First-principles data

DFT-PBEsol run on GeTi2SnO6 in P4/mmm finished: elastic stiffness constant C13 = 125.2 GPa, elastic stiffness constant C33 = 329.9 GPa, elastic stiffness constant C44 = 76.56 GPa
DFT-PBE run on AlNbO4 in #88 finished: elastic stiffness constant C13 = 118.5 GPa, elastic stiffness constant C33 = 241.4 GPa, elastic stiffness constant C44 = 34.14 GPa, polycrystalline Poisson's ratio ν (Hill average) = 0.371, longitudinal acoustic velocity (polycrystalline average) = 7.383 km s⁻¹, transverse acoustic velocity v_T in polycrystalline form = 3.339 km s⁻¹
rVV10 run on Al4TeSeS2 in #156 finished: elastic stiffness constant C13 = 12.07 GPa, elastic stiffness constant C33 = 37.46 GPa, elastic stiffness constant C44 = 8.43 GPa, polycrystalline Poisson's ratio ν (Hill average) = 0.266
DFT-PBE run on CdCuO2 in #115 finished: elastic stiffness constant C13 = 73.41 GPa, elastic stiffness constant C33 = 108.9 GPa, elastic stiffness constant C44 = 21.29 GPa, polycrystalline Poisson's ratio ν (Hill average) = 0.368, longitudinal acoustic velocity (polycrystalline average) = 4.893 km s⁻¹, transverse acoustic velocity v_T in polycrystalline form = 2.238 km s⁻¹